Relaxed structures from a DFT study of B on Si's site next to N on O's site in HfSiO4 (I41/amd)

They can include metastable forms and reference structures, such as a clean host or a free molecule. Learned potentials proposed many of the starting structures, and made any amorphous part.

A periodic cell (BHf30NO119Si29, charge -1, net moment 1 μB), relaxed in HSE06:
180
Lattice="9.8859 3.2953 8.9375 3.2953 -9.8859 -8.9375 -3.2953 9.8859 -8.9375" pbc="T T T"
O 0.005 1.211 -15.967
Si 0 -0.003 -14.892
O 1.209 -3.299 -14.483
O 1.211 -0.005 -13.816
Hf 3.294 0 -13.405
Si 0.022 3.29 -13.408
O 3.291 -2.084 -12.991
O 3.3 2.081 -12.987
O 0.007 2.078 -12.327
O 0.006 4.505 -12.331
Si 3.295 -3.296 -11.916
Si 3.291 3.298 -11.918
O 2.075 -0.003 -11.497
O 4.501 0.01 -11.504
O -2.084 6.588 -11.504
O 2.083 -3.298 -10.84
O 4.508 -3.297 -10.841
O 2.08 3.293 -10.841
O 4.5 3.288 -10.848
Hf 6.59 3.303 -10.543
Si 3.298 -6.592 -10.428
Si 3.29 0.001 -10.424
Hf 0.002 3.29 -10.424
O 6.582 -1.213 -10.005
O -0.02 1.205 -10
O 6.584 1.219 -10.033
O 0.001 5.378 -10.015
O 3.304 -7.805 -9.353
O 3.296 -5.379 -9.351
O 3.292 -1.214 -9.352
O 3.295 5.378 -9.357
O 3.283 1.212 -9.348
Hf 3.293 -3.296 -8.937
Si 6.578 0.014 -8.947
Hf 3.309 3.294 -8.937
Hf 9.872 3.295 -8.936
Si 0 6.59 -8.938
O 1.213 -3.291 -8.522
O 5.375 -3.3 -8.522
O 1.215 3.291 -8.522
O 5.368 3.297 -8.525
O 7.813 3.295 -8.525
O 5.392 -6.587 -7.857
O 1.197 -0.006 -7.857
O 5.366 0.013 -7.865
O 7.793 0.014 -7.868
O -1.213 6.589 -7.863
O 1.214 6.593 -7.863
Si 6.591 3.295 -7.469
Hf 3.303 6.593 -7.454
Hf 3.321 -6.594 -7.442
Si 6.59 -3.292 -7.449
Hf 3.268 0.002 -7.44
Si 0.003 3.294 -7.447
O 3.297 -4.509 -7.034
O 3.292 -2.084 -7.034
O 3.289 2.085 -7.029
O 9.887 2.081 -7.031
O 3.294 4.511 -7.032
O 6.598 -4.5 -6.367
O 6.58 -2.075 -6.379
O -0.006 2.086 -6.366
O 6.588 2.086 -6.377
O 0.009 4.511 -6.375
O 6.594 4.502 -6.377
O -0.013 8.672 -6.374
Si 3.294 -3.296 -5.958
Hf 6.578 0.008 -5.966
Si 3.295 3.299 -5.956
Hf -0.001 6.591 -5.959
Hf 6.603 6.581 -5.97
Hf 6.678 -6.583 -5.923
O 4.533 -6.593 -5.541
O 2.056 0.001 -5.54
O 4.49 0.004 -5.544
O 8.667 -0.001 -5.547
O 2.086 6.59 -5.546
O 4.514 6.588 -5.55
O 8.69 6.585 -5.546
O 2.082 -3.299 -4.883
O 4.506 -3.292 -4.882
O 8.668 -3.271 -4.9
O 2.084 3.3 -4.879
O 4.508 3.296 -4.88
O 8.673 3.291 -4.878
O 2.071 9.84 -4.889
Hf 6.593 -3.291 -4.472
Si 3.271 0.003 -4.47
Si 9.881 -0.016 -4.467
Hf 0.002 3.295 -4.468
Hf 6.59 3.294 -4.468
Si 3.301 6.591 -4.47
O 6.58 -1.209 -4.059
O 6.583 1.213 -4.057
O 0.004 5.379 -4.056
O 6.596 5.376 -4.059
O 6.599 7.8 -4.06
O 6.577 -5.37 -4.046
O 0.013 1.218 -4.046
O 9.886 -5.404 -3.504
O 3.286 -1.211 -3.393
O 9.883 -1.229 -3.396
O 3.287 1.214 -3.388
O 9.883 1.203 -3.392
O 3.3 5.376 -3.394
O 3.298 7.798 -3.391
Hf 9.889 -3.375 -3.022
Hf 3.295 -3.296 -2.981
Si 0.003 -0.001 -2.981
Si 6.584 0 -2.98
Hf 3.304 3.298 -2.969
Hf 9.876 3.286 -2.968
Si 6.596 6.589 -2.982
Hf 3.291 9.915 -3
O 5.376 -3.288 -2.565
O 7.802 -3.3 -2.577
O 11.977 -3.302 -2.573
O 1.222 3.301 -2.558
O 5.383 3.295 -2.558
O 7.798 3.292 -2.558
O 5.376 9.896 -2.571
O 1.215 -0.002 -1.903
O 5.372 -0.002 -1.905
O 7.798 -0.003 -1.908
O 5.381 6.592 -1.909
O 7.808 6.591 -1.907
Si 6.595 -3.293 -1.495
Hf 3.293 0.004 -1.485
Hf 9.881 -0.024 -1.496
Si 6.59 3.293 -1.465
Hf 3.299 6.603 -1.492
Si 6.587 9.887 -1.493
O 9.891 -4.511 -1.113
O 3.292 -2.083 -1.076
O 9.894 -2.086 -1.074
O 3.315 2.087 -1.062
O 9.866 2.075 -1.066
O 3.316 4.511 -1.065
O 6.597 -2.082 -0.418
O 6.588 2.074 -0.405
O 6.592 4.515 -0.408
O 6.584 8.674 -0.42
O 6.593 11.099 -0.415
Si 9.898 -3.309 -0.018
Hf 6.59 0.014 0.005
Si 3.315 3.301 0.018
Si 9.866 3.286 0.017
Hf 6.591 6.58 -0.001
O 2.081 0.008 0.418
O 4.505 -0.005 0.417
O 8.672 -0.009 0.413
O 4.506 6.599 0.412
O 8.677 6.598 0.414
O 8.684 -3.314 1.063
O 11.109 -3.316 1.066
O 4.523 3.299 1.108
O 8.657 3.291 1.107
Si 3.293 0.004 1.494
Si 9.884 -0.002 1.489
Hf 6.583 9.887 1.486
Hf 6.59 3.305 1.616
O 6.591 -1.217 1.898
O 6.588 1.202 1.916
O 6.593 5.407 1.889
O 6.59 7.818 1.898
O 9.898 -1.222 2.557
O 3.311 1.213 2.575
O 9.867 1.206 2.572
Si 6.588 -0.009 2.986
Hf 9.798 3.298 3.014
Si 6.592 6.605 2.973
O 5.443 3.351 3.469
O 7.738 3.35 3.468
O 7.811 -0.047 4.046
O 7.811 6.615 4.039
B 6.59 3.353 4.436
Hf 9.881 -0.005 4.464
O 9.88 2.079 4.886
N 6.59 2.148 5.408
O 8.681 3.287 7.027

A periodic cell (BHf30NO119Si29, charge -2), relaxed in HSE06:
180
Lattice="9.8859 3.2953 8.9375 3.2953 -9.8859 -8.9375 -3.2953 9.8859 -8.9375" pbc="T T T"
O 0.016 1.213 -15.959
Si 0.003 -0.004 -14.892
O 1.207 -3.305 -14.487
O 1.213 -0.006 -13.814
Hf 3.294 0.002 -13.406
Si 0.024 3.289 -13.406
O 3.288 -2.084 -12.994
O 3.284 2.077 -12.986
O 0.004 2.076 -12.326
O 0.004 4.505 -12.331
Si 3.295 -3.296 -11.918
Si 3.286 3.294 -11.915
O 2.073 -0.008 -11.496
O 4.495 0.008 -11.512
O -2.08 6.586 -11.505
O 2.062 3.299 -10.85
O 2.087 -3.294 -10.84
O 4.508 -3.293 -10.843
O 4.465 3.262 -10.817
Hf 6.59 3.348 -10.663
Si 3.299 -6.592 -10.425
Si 3.29 -0.001 -10.426
Hf 0.002 3.286 -10.421
O 6.584 1.231 -10.071
O 6.581 -1.201 -10.008
O -0.021 1.2 -10.001
O -0.002 5.377 -10.013
O 3.298 -1.216 -9.354
O 3.29 5.379 -9.352
O 3.308 -7.802 -9.346
O 3.298 -5.377 -9.349
O 3.27 1.206 -9.345
Si 6.577 0.04 -8.968
Hf 3.292 -3.297 -8.938
Hf 3.32 3.291 -8.936
Hf 9.86 3.292 -8.936
Si -0.001 6.59 -8.939
O 1.22 -3.284 -8.517
O 5.375 -3.298 -8.525
O 1.213 3.286 -8.524
O 5.347 3.305 -8.494
O 7.832 3.302 -8.494
O 5.392 -6.582 -7.861
O 1.197 -0.015 -7.861
O 5.367 0.036 -7.878
O 7.791 0.034 -7.882
O -1.214 6.586 -7.863
O 1.212 6.594 -7.864
Si 6.589 -3.29 -7.45
Si 6.589 3.301 -7.474
Hf 3.303 6.588 -7.451
Hf 3.324 -6.596 -7.437
Hf 3.266 0.005 -7.442
Si 0.004 3.289 -7.445
O 3.3 -4.508 -7.032
O 3.299 -2.082 -7.033
O 3.278 2.083 -7.022
O 9.896 2.077 -7.026
O 3.279 4.515 -7.023
O 6.601 -4.499 -6.369
O 6.572 -2.068 -6.388
O -0.009 2.08 -6.367
O 6.586 2.093 -6.372
O 0.017 4.51 -6.378
O 6.592 4.505 -6.367
O -0.012 8.67 -6.376
Si 3.3 -3.295 -5.958
Hf 6.579 0.015 -5.977
Si 3.286 3.3 -5.953
Hf -0.004 6.587 -5.959
Hf 6.602 6.58 -5.965
Hf 6.693 -6.588 -5.922
O 8.666 -0.005 -5.555
O 4.533 -6.592 -5.539
O 2.058 -0.001 -5.541
O 4.492 0.006 -5.549
O 2.083 6.601 -5.544
O 4.512 6.596 -5.542
O 8.69 6.586 -5.539
O 2.085 -3.298 -4.885
O 4.51 -3.293 -4.882
O 8.655 -3.252 -4.922
O 2.079 3.301 -4.872
O 4.503 3.302 -4.879
O 8.674 3.293 -4.88
O 2.071 9.859 -4.901
Hf 6.606 -3.292 -4.469
Si 3.274 0.005 -4.473
Si 9.878 -0.026 -4.466
Hf -0.012 3.291 -4.462
Hf 6.589 3.296 -4.474
Si 3.297 6.614 -4.465
O 6.574 -1.208 -4.065
O 6.583 1.214 -4.06
O 0.009 5.38 -4.058
O 6.595 5.378 -4.054
O 6.601 7.802 -4.059
O 6.586 -5.376 -4.048
O 0.005 1.211 -4.047
N 9.886 -5.439 -3.5
O 3.292 -1.21 -3.396
O 9.88 -1.222 -3.388
O 3.294 1.219 -3.392
O 9.88 1.209 -3.407
O 3.296 5.393 -3.393
O 3.295 7.826 -3.393
Hf 9.888 -3.489 -3.034
Hf 3.297 -3.296 -2.982
Si 0.009 -0.005 -2.977
Si 6.583 -0.001 -2.986
Hf 3.302 3.308 -2.97
Hf 9.875 3.278 -2.969
Si 6.595 6.592 -2.981
Hf 3.292 9.988 -3.02
O 5.369 -3.291 -2.56
O 7.79 -3.298 -2.579
O 11.988 -3.3 -2.573
O 1.227 3.301 -2.552
O 5.381 3.298 -2.562
O 7.796 3.292 -2.562
O 5.382 9.893 -2.579
O 1.233 0.004 -1.913
O 5.371 -0.003 -1.91
O 7.794 0 -1.91
O 5.379 6.597 -1.911
O 7.807 6.593 -1.906
Si 6.593 -3.296 -1.495
Hf 3.293 0.007 -1.486
Hf 9.881 -0.048 -1.511
Si 6.589 3.295 -1.469
Hf 3.297 6.625 -1.496
Si 6.588 9.885 -1.496
O 9.891 -4.516 -1.066
O 3.292 -2.083 -1.077
O 3.317 2.093 -1.065
O 9.866 2.069 -1.074
O 3.315 4.52 -1.068
O 9.895 -2.063 -1.027
O 6.595 -2.084 -0.417
O 6.585 2.072 -0.414
O 6.591 4.519 -0.416
O 6.583 8.67 -0.425
O 6.605 11.091 -0.413
Si 9.898 -3.299 -0.001
Hf 6.593 0.011 -0.002
Si 3.314 3.309 0.014
Si 9.867 3.276 0.012
Hf 6.59 6.575 0.001
O 2.081 0.006 0.414
O 4.505 -0.008 0.414
O 8.67 -0.003 0.415
O 4.505 6.602 0.41
O 8.676 6.594 0.417
O 8.682 -3.312 1.082
O 11.111 -3.311 1.085
O 4.523 3.303 1.1
O 8.657 3.285 1.099
Si 3.291 0.002 1.49
Si 9.886 -0.002 1.485
Hf 6.581 9.884 1.483
Hf 6.59 3.288 1.628
O 6.59 -1.228 1.899
O 6.586 1.182 1.888
O 6.591 5.396 1.896
O 6.588 7.812 1.885
O 9.897 -1.219 2.557
O 3.303 1.21 2.57
O 9.875 1.204 2.571
Si 6.588 -0.014 2.974
Hf 9.783 3.29 3.015
Si 6.592 6.603 2.973
O 5.441 3.263 3.451
O 7.739 3.262 3.451
O 7.81 -0.027 4.034
O 7.823 6.633 4.017
Hf 9.881 -0.002 4.462
B 6.59 3.307 4.469
O 9.896 2.074 4.889
O 6.589 2.102 5.404
O 8.715 3.261 7.058

A periodic cell (BHf30NO119Si29, charge -1, net moment 1 μB), relaxed in DD-r2SCAN (26.9% exact exchange):
180
Lattice="9.8282 3.2761 8.9057 3.2761 -9.8282 -8.9057 -3.2761 9.8282 -8.9057" pbc="T T T"
O 0.004 1.207 -15.906
Si 0 -0.001 -14.84
O 1.203 -3.278 -14.427
O 1.205 -0.004 -13.771
Hf 3.274 0.001 -13.358
Si 0.022 3.272 -13.361
O 3.272 -2.069 -12.941
O 3.281 2.069 -12.937
O 0.007 2.065 -12.287
O 0.006 4.481 -12.291
Si 3.275 -3.276 -11.874
Si 3.272 3.28 -11.876
O 2.061 -0.002 -11.452
O 4.476 0.011 -11.459
O -2.07 6.551 -11.459
O 2.069 -3.277 -10.806
O 4.483 -3.276 -10.806
O 2.065 3.274 -10.807
O 4.475 3.27 -10.812
Hf 6.552 3.285 -10.503
Si 3.278 -6.551 -10.391
Si 3.271 0.002 -10.388
Hf 0.002 3.272 -10.387
O 6.543 -1.206 -9.965
O -0.02 1.201 -9.961
O 6.545 1.215 -9.992
O 0.001 5.346 -9.975
O 3.285 -7.76 -9.324
O 3.277 -5.344 -9.322
O 3.273 -1.207 -9.323
O 3.263 1.208 -9.319
O 3.276 5.347 -9.328
Hf 3.274 -3.276 -8.906
Si 6.539 0.015 -8.915
Hf 3.289 3.276 -8.906
Hf 9.815 3.277 -8.906
Si -0.001 6.553 -8.906
O 1.207 -3.27 -8.488
O 5.342 -3.28 -8.488
O 1.21 3.273 -8.489
O 5.335 3.28 -8.492
O 7.768 3.278 -8.492
O 5.358 -6.547 -7.834
O 1.191 -0.005 -7.834
O 5.332 0.014 -7.841
O 7.749 0.014 -7.843
O -1.208 6.551 -7.839
O 1.208 6.556 -7.84
Hf 3.301 -6.555 -7.416
Si 6.55 -3.272 -7.422
Hf 3.249 0.003 -7.414
Si 0.003 3.277 -7.42
Si 6.552 3.277 -7.442
Hf 3.283 6.556 -7.428
O 3.277 -4.483 -7.004
O 3.273 -2.069 -7.005
O 3.27 2.072 -7.001
O 9.828 2.069 -7.003
O 3.275 4.487 -7.004
O 6.541 -2.06 -6.36
O 6.549 2.074 -6.359
O 0.009 4.488 -6.357
O 6.555 4.479 -6.358
O -0.014 8.621 -6.356
O 6.558 -4.474 -6.348
O -0.005 2.074 -6.348
Hf 6.637 -6.543 -5.902
Si 3.275 -3.276 -5.937
Hf 6.539 0.009 -5.944
Si 3.275 3.28 -5.935
Hf 6.565 6.544 -5.948
Hf -0.001 6.554 -5.937
O 4.509 -6.554 -5.517
O 2.041 0.001 -5.517
O 4.465 0.005 -5.52
O 8.614 0 -5.523
O 8.637 6.548 -5.522
O 2.072 6.553 -5.523
O 4.49 6.551 -5.526
O 2.068 -3.278 -4.87
O 4.481 -3.271 -4.869
O 8.615 -3.25 -4.887
O 2.07 3.282 -4.866
O 4.483 3.278 -4.867
O 8.621 3.274 -4.865
O 2.057 9.78 -4.876
Hf 6.555 -3.27 -4.456
Si 3.252 0.004 -4.455
Si 9.823 -0.015 -4.452
Hf 0.001 3.277 -4.453
Hf 6.551 3.276 -4.452
Si 3.281 6.553 -4.455
O 6.538 -5.335 -4.028
O 6.541 -1.203 -4.041
O 0.014 1.214 -4.027
O 6.544 1.209 -4.039
O 0.004 5.347 -4.038
O 6.558 5.344 -4.04
O 6.561 7.757 -4.041
O 9.828 -5.366 -3.494
O 3.266 -1.205 -3.385
O 9.825 -1.222 -3.387
O 3.267 1.21 -3.381
O 9.825 1.199 -3.385
O 3.28 5.343 -3.387
O 3.279 7.754 -3.382
Hf 9.831 -3.351 -3.011
Hf 3.275 -3.276 -2.97
Si 0.003 0.001 -2.971
Si 6.545 0.001 -2.97
Hf 3.284 3.28 -2.959
Hf 9.819 3.268 -2.959
Si 6.557 6.552 -2.972
Hf 3.272 9.854 -2.988
O 5.342 -3.267 -2.551
O 7.758 -3.278 -2.564
O 11.905 -3.28 -2.56
O 5.342 9.839 -2.558
O 1.216 3.284 -2.546
O 5.349 3.277 -2.545
O 7.754 3.273 -2.545
O 1.209 -0.002 -1.901
O 5.339 0 -1.902
O 7.754 -0.001 -1.905
O 5.348 6.554 -1.906
O 7.764 6.553 -1.904
Si 6.556 -3.272 -1.49
Hf 3.273 0.004 -1.48
Hf 9.823 -0.022 -1.491
Si 6.551 3.275 -1.461
Hf 3.279 6.564 -1.486
Si 6.548 9.83 -1.488
O 9.833 -4.485 -1.105
O 3.272 -2.068 -1.068
O 9.836 -2.071 -1.066
O 3.295 2.074 -1.055
O 9.808 2.063 -1.059
O 3.296 4.488 -1.057
O 6.558 -2.067 -0.421
O 6.55 2.062 -0.407
O 6.553 4.492 -0.41
O 6.546 8.623 -0.423
O 6.554 11.037 -0.418
Si 9.84 -3.288 -0.017
Hf 6.551 0.014 0.006
Si 3.295 3.282 0.017
Si 9.808 3.268 0.016
Hf 6.552 6.544 -0.001
O 2.066 0.009 0.42
O 4.48 -0.004 0.419
O 8.62 -0.008 0.416
O 4.481 6.562 0.415
O 8.625 6.561 0.416
O 8.631 -3.293 1.056
O 11.046 -3.295 1.058
O 4.498 3.281 1.099
O 8.605 3.272 1.098
Si 3.273 0.006 1.488
Si 9.826 0 1.484
Hf 6.544 9.831 1.48
Hf 6.551 3.287 1.608
O 6.552 -1.211 1.895
O 6.549 1.198 1.914
O 6.554 5.376 1.885
O 6.551 7.776 1.895
O 9.841 -1.215 2.543
O 3.29 1.209 2.561
O 9.809 1.202 2.559
Si 6.549 -0.009 2.975
Hf 9.742 3.28 3.002
Si 6.553 6.567 2.963
O 5.407 3.335 3.458
O 7.696 3.335 3.457
O 7.767 -0.049 4.028
O 7.767 6.578 4.02
Hf 9.823 -0.004 4.448
B 6.552 3.337 4.419
O 9.821 2.066 4.873
N 6.551 2.133 5.386
O 8.629 3.27 6.999

A periodic cell (BHf30NO119Si29, charge -2), relaxed in DD-r2SCAN (26.9% exact exchange):
180
Lattice="9.8282 3.2761 8.9057 3.2761 -9.8282 -8.9057 -3.2761 9.8282 -8.9057" pbc="T T T"
O 0.016 1.206 -15.898
Si 0.003 -0.006 -14.839
O 1.202 -3.288 -14.43
O 1.207 -0.008 -13.768
Hf 3.275 0.001 -13.358
Si 0.025 3.268 -13.358
O 3.269 -2.071 -12.943
O 3.264 2.062 -12.935
O 0.005 2.06 -12.286
O 0.004 4.479 -12.291
Si 3.276 -3.278 -11.875
Si 3.268 3.273 -11.872
O 2.059 -0.01 -11.451
O 4.471 0.006 -11.466
O -2.066 6.545 -11.459
O 2.073 -3.276 -10.805
O 4.484 -3.276 -10.808
O 4.44 3.239 -10.78
O 2.048 3.279 -10.815
Hf 6.552 3.326 -10.621
Si 3.28 -6.554 -10.388
Si 3.271 -0.002 -10.389
Hf 0.003 3.265 -10.384
O 6.543 -1.196 -9.967
O -0.02 1.193 -9.962
O 6.546 1.225 -10.03
O -0.001 5.342 -9.973
O 3.289 -7.759 -9.317
O 3.279 -5.345 -9.319
O 3.279 -1.212 -9.324
O 3.25 1.198 -9.315
O 3.272 5.345 -9.322
Hf 3.274 -3.279 -8.906
Si 6.539 0.039 -8.935
Hf 3.299 3.271 -8.905
Hf 9.804 3.271 -8.905
Si -0.001 6.55 -8.906
O 1.214 -3.266 -8.483
O 5.342 -3.281 -8.49
O 1.208 3.265 -8.489
O 5.316 3.284 -8.461
O 7.787 3.281 -8.461
O 5.334 0.035 -7.853
O 7.747 0.033 -7.857
O 5.359 -6.545 -7.837
O 1.193 -0.017 -7.837
O -1.208 6.545 -7.839
O 1.207 6.554 -7.839
Hf 3.304 -6.559 -7.411
Si 6.55 -3.272 -7.423
Hf 3.247 0.003 -7.415
Si 0.005 3.269 -7.418
Si 6.551 3.281 -7.447
Hf 3.284 6.549 -7.425
O 3.281 -4.484 -7.002
O 3.281 -2.07 -7.003
O 3.259 2.068 -6.993
O 9.838 2.062 -6.997
O 3.26 4.489 -6.994
O 6.562 -4.476 -6.35
O 6.533 -2.055 -6.369
O 6.548 2.078 -6.353
O 0.018 4.484 -6.359
O -0.012 8.616 -6.357
O -0.007 2.065 -6.348
O 6.554 4.479 -6.348
Hf 6.541 0.013 -5.955
Hf 6.652 -6.551 -5.901
Si 3.281 -3.277 -5.936
Si 3.268 3.279 -5.932
Hf -0.003 6.548 -5.937
Hf 6.565 6.541 -5.943
O 4.51 -6.555 -5.515
O 2.044 -0.002 -5.517
O 4.467 0.005 -5.525
O 8.614 -0.007 -5.531
O 8.638 6.546 -5.515
O 2.07 6.562 -5.519
O 4.488 6.556 -5.517
O 2.072 -3.28 -4.871
O 4.486 -3.275 -4.867
O 8.603 -3.23 -4.909
O 2.066 3.281 -4.859
O 4.479 3.282 -4.866
O 8.622 3.272 -4.867
O 2.058 9.799 -4.888
Hf 6.568 -3.274 -4.452
Si 3.254 0.004 -4.457
Hf 6.551 3.276 -4.458
Si 9.821 -0.029 -4.45
Hf -0.011 3.27 -4.446
Si 3.278 6.574 -4.449
O 6.547 -5.344 -4.029
O 6.535 -1.203 -4.047
O 0.006 1.205 -4.027
O 6.545 1.208 -4.041
O 0.011 5.346 -4.039
O 6.558 5.344 -4.035
O 6.564 7.757 -4.04
N 9.829 -5.405 -3.487
O 3.273 -1.206 -3.388
O 9.823 -1.22 -3.38
O 3.275 1.212 -3.384
O 9.823 1.201 -3.398
O 3.277 5.359 -3.385
O 3.277 7.781 -3.384
Hf 9.831 -3.462 -3.02
Hf 3.278 -3.278 -2.971
Si 0.008 -0.007 -2.966
Si 6.545 -0.002 -2.974
Hf 3.283 3.287 -2.96
Hf 9.818 3.258 -2.959
Si 6.557 6.552 -2.97
Hf 3.273 9.926 -3.008
O 7.747 -3.276 -2.564
O 11.916 -3.279 -2.56
O 5.349 9.833 -2.565
O 5.337 -3.273 -2.546
O 1.222 3.281 -2.538
O 5.348 3.278 -2.549
O 7.753 3.271 -2.548
O 1.228 0.003 -1.91
O 5.338 -0.004 -1.906
O 7.751 -0.002 -1.907
O 5.347 6.557 -1.907
O 7.764 6.553 -1.903
Si 6.555 -3.277 -1.489
Hf 3.274 0.006 -1.48
Hf 9.824 -0.048 -1.505
Si 6.551 3.275 -1.463
Hf 3.279 6.585 -1.49
Si 6.55 9.825 -1.491
O 9.834 -4.492 -1.057
O 3.273 -2.07 -1.068
O 3.298 2.078 -1.057
O 9.809 2.053 -1.066
O 3.296 4.494 -1.061
O 9.837 -2.053 -1.02
O 6.556 -2.071 -0.419
O 6.546 2.058 -0.415
O 6.553 4.493 -0.418
O 6.544 8.616 -0.427
O 6.569 11.026 -0.415
Si 9.841 -3.282 0
Hf 6.555 0.009 -0.001
Si 3.295 3.289 0.014
Si 9.809 3.256 0.012
Hf 6.552 6.537 0.003
O 2.067 0.005 0.416
O 4.48 -0.009 0.417
O 8.619 -0.005 0.418
O 4.481 6.562 0.414
O 8.624 6.554 0.42
O 8.631 -3.293 1.075
O 11.048 -3.293 1.078
O 4.498 3.283 1.092
O 8.606 3.265 1.091
Si 3.272 0.001 1.485
Si 9.829 -0.003 1.48
Hf 6.543 9.825 1.478
Hf 6.552 3.268 1.622
O 6.552 -1.224 1.896
O 6.548 1.175 1.885
O 6.553 5.362 1.894
O 6.55 7.766 1.882
O 9.84 -1.215 2.544
O 3.282 1.204 2.557
O 9.819 1.197 2.558
Si 6.55 -0.014 2.964
Hf 9.728 3.269 3.004
Si 6.554 6.564 2.963
O 5.406 3.242 3.441
O 7.697 3.241 3.441
O 7.766 -0.029 4.016
O 7.78 6.597 3.999
Hf 9.824 -0.003 4.447
B 6.552 3.288 4.454
O 9.839 2.059 4.876
O 6.552 2.085 5.383
O 8.664 3.238 7.032

A periodic cell (BHf30NO119Si29, charge -1, net moment 1 μB), relaxed in r2SCAN:
180
Lattice="9.8719 3.2906 8.956 3.2906 -9.8719 -8.956 -3.2906 9.8719 -8.956" pbc="T T T"
O 0.005 1.214 -15.998
Si 0 -0.001 -14.923
O 1.211 -3.293 -14.51
O 1.213 -0.004 -13.847
Hf 3.289 0.001 -13.434
Si 0.022 3.287 -13.437
O 3.286 -2.075 -13.016
O 3.294 2.075 -13.013
O 0.007 2.072 -12.355
O 0.006 4.503 -12.359
Si 3.29 -3.29 -11.941
Si 3.286 3.294 -11.944
O 2.068 -0.002 -11.519
O 4.499 0.013 -11.526
O -2.078 6.58 -11.526
O 2.076 -3.291 -10.865
O 4.505 -3.291 -10.866
O 2.072 3.289 -10.866
O 4.497 3.284 -10.873
Hf 6.581 3.298 -10.564
Si 3.293 -6.581 -10.45
Si 3.285 0.003 -10.446
Hf 0.001 3.286 -10.446
O 6.572 -1.214 -10.022
O -0.021 1.208 -10.019
O 6.574 1.223 -10.05
O 0.001 5.368 -10.033
O 3.299 -7.797 -9.375
O 3.291 -5.366 -9.373
O 3.289 -1.215 -9.374
O 3.278 1.216 -9.37
O 3.291 5.368 -9.38
Hf 3.289 -3.29 -8.956
Si 6.568 0.015 -8.965
Hf 3.303 3.291 -8.955
Hf 9.858 3.292 -8.955
Si -0.001 6.582 -8.957
O 1.215 -3.284 -8.537
O 5.363 -3.295 -8.538
O 1.217 3.288 -8.538
O 5.356 3.293 -8.541
O 7.805 3.291 -8.541
O 5.38 -6.576 -7.877
O 1.199 -0.005 -7.877
O 5.354 0.015 -7.883
O 7.786 0.015 -7.886
O -1.216 6.581 -7.881
O 1.216 6.584 -7.882
Hf 3.316 -6.584 -7.458
Si 6.58 -3.287 -7.464
Hf 3.263 0.003 -7.455
Si 0.003 3.291 -7.462
Si 6.581 3.291 -7.484
Hf 3.298 6.585 -7.47
O 3.291 -4.505 -7.046
O 3.288 -2.076 -7.046
O 3.284 2.079 -7.042
O 9.873 2.076 -7.044
O 3.289 4.509 -7.045
O 6.587 -4.496 -6.382
O 6.57 -2.067 -6.394
O -0.006 2.08 -6.382
O 6.578 2.081 -6.392
O 0.009 4.51 -6.391
O 6.584 4.501 -6.392
O -0.013 8.657 -6.39
Si 3.289 -3.29 -5.971
Hf 6.568 0.009 -5.978
Si 3.289 3.295 -5.968
Hf -0.001 6.583 -5.971
Hf 6.593 6.573 -5.982
Hf 6.667 -6.573 -5.935
O 4.53 -6.583 -5.551
O 2.049 0.002 -5.551
O 4.487 0.005 -5.553
O 8.651 0 -5.556
O 2.079 6.583 -5.556
O 4.511 6.581 -5.559
O 8.673 6.577 -5.555
O 2.075 -3.292 -4.896
O 4.503 -3.286 -4.894
O 8.651 -3.265 -4.912
O 2.077 3.297 -4.891
O 4.505 3.293 -4.892
O 8.657 3.288 -4.891
O 2.064 9.827 -4.902
Hf 6.584 -3.285 -4.481
Si 3.266 0.004 -4.48
Si 9.866 -0.015 -4.476
Hf 0.001 3.292 -4.478
Hf 6.58 3.291 -4.478
Si 3.296 6.585 -4.48
O 6.568 -5.357 -4.053
O 6.57 -1.21 -4.066
O 0.013 1.222 -4.052
O 6.574 1.216 -4.063
O 0.004 5.369 -4.063
O 6.587 5.366 -4.065
O 6.59 7.794 -4.066
O 9.872 -5.389 -3.513
O 3.28 -1.212 -3.402
O 9.869 -1.23 -3.404
O 3.282 1.218 -3.398
O 9.869 1.206 -3.402
O 3.295 5.366 -3.404
O 3.293 7.793 -3.4
Hf 9.874 -3.367 -3.027
Hf 3.29 -3.29 -2.987
Si 0.004 0.001 -2.988
Si 6.574 0.001 -2.986
Hf 3.299 3.295 -2.976
Hf 9.862 3.282 -2.975
Si 6.586 6.581 -2.989
Hf 3.287 9.905 -3.006
O 5.364 -3.282 -2.568
O 7.794 -3.293 -2.581
O 11.956 -3.295 -2.577
O 1.223 3.298 -2.562
O 5.371 3.291 -2.562
O 7.79 3.288 -2.562
O 5.364 9.884 -2.575
O 1.217 -0.001 -1.91
O 5.36 0 -1.911
O 7.791 -0.001 -1.914
O 5.369 6.583 -1.915
O 7.8 6.583 -1.913
Si 6.585 -3.287 -1.498
Hf 3.288 0.005 -1.488
Hf 9.867 -0.022 -1.499
Si 6.581 3.29 -1.469
Hf 3.294 6.595 -1.495
Si 6.577 9.874 -1.496
O 9.877 -4.508 -1.114
O 3.287 -2.075 -1.076
O 9.879 -2.078 -1.073
O 3.31 2.082 -1.063
O 9.851 2.07 -1.067
O 3.311 4.51 -1.065
O 6.587 -2.074 -0.421
O 6.579 2.068 -0.408
O 6.582 4.513 -0.411
O 6.574 8.659 -0.423
O 6.583 11.088 -0.419
Si 9.883 -3.304 -0.018
Hf 6.58 0.014 0.005
Si 3.31 3.298 0.017
Si 9.851 3.282 0.016
Hf 6.581 6.572 -0.001
O 2.073 0.009 0.42
O 4.502 -0.004 0.42
O 8.656 -0.007 0.416
O 4.503 6.591 0.415
O 8.661 6.59 0.417
O 8.667 -3.309 1.064
O 11.096 -3.311 1.066
O 4.52 3.296 1.108
O 8.641 3.287 1.107
Si 3.288 0.006 1.496
Si 9.87 0 1.492
Hf 6.573 9.874 1.489
Hf 6.58 3.3 1.616
O 6.581 -1.218 1.904
O 6.578 1.205 1.922
O 6.583 5.396 1.896
O 6.581 7.812 1.904
O 9.884 -1.222 2.559
O 3.305 1.216 2.577
O 9.853 1.21 2.575
Si 6.579 -0.008 2.992
Hf 9.784 3.294 3.02
Si 6.582 6.596 2.98
O 5.43 3.346 3.478
O 7.731 3.345 3.478
O 7.804 6.606 4.045
O 7.803 -0.045 4.052
B 6.581 3.345 4.448
Hf 9.867 -0.004 4.473
O 9.867 2.073 4.898
N 6.581 2.144 5.419
O 8.664 3.283 7.038
